DFT results

Compound, System, Theory, Remark, ΔBE(Br 3d5/2) vs. Br bonded to Sb in SbBr₃(g) (adsorbate-free surface work function Φ added) [eV]
bare Cu(111), "Br atom (bonded to 3 Cu of the surface; one of 3 alike) of reacted SbBr3 (split into Sb (on Cu) and 3 × Br (on Cu)), coverage 1.14 per nm²", RPBE ΔSCF on r2SCAN+rVV10 geometries, not checked against measurements; other products may be lower, -2.38